formula; symmetry; method; result
Cu4Si2TeSe5; Cm; PET-MAD-S 1.6 (machine-learned potential); "isotropic shear modulus μ (Hill approximation) 28.22 GPa; Young's modulus E in the Hill approximation 74.05 GPa; Poisson's ratio (Voigt–Reuss–Hill average) 0.312; polycrystalline longitudinal elastic wave velocity vl 4.400 km s⁻¹; polycrystalline transverse sound velocity 2.299 km s⁻¹; θD from the mean sound velocity 275.0 K"
Ca2ScRuO6; C2/m; GGA-PBEsol; net magnetization 0.29 μ_B/atom